Formula & Case & Method & Remark & Solution energy relative to corundum and monoclinic ZrO2 [eV per Al] & Magnitude of the doping-induced change in the vacuum-level step [eV] \\
\hline
freestanding ZrO2 membrane with (101) faces and 6 cation layers, derived from the tetragonal P42/nmc polymorph & indexing cell 3.6 × 3.6 × 5.2 Å, 1×2 surface supercell, bare faces, 2 Al-for-Zr and 1 O vacancy per 91 Å² cell, centrally placed dopants & r²SCAN on r²SCAN+rVV10 geometries & not checked against measurements & 0.964 & 0.26 \\